- BaPdBi (#62): PBEsol net spin moment 0.00 μ_B/atom
- Sr7Mg16CdP16 (P-3m1): PBEsol net spin moment 0.00 μ_B/atom
- Mg2SiO4 (#55): HSE06 net spin moment 0.00 μ_B/atom
- Hf2CuGe2 (P4/mbm): r²SCAN net spin moment 0.00 μ_B/atom
- AgVAs2Se6 (#1): r²SCAN+rVV10 (remark: the magnetic order is undecided) net spin moment 0.20 μ_B/atom
- Pt5Te4 (P21/c): r²SCAN net spin moment 0.00 μ_B/atom
- ZnBe4Te5 (#82): r²SCAN+rVV10 net spin moment 0.00 μ_B/atom
- NiGeO3 (#148): r²SCAN net spin moment 0.00 μ_B/atom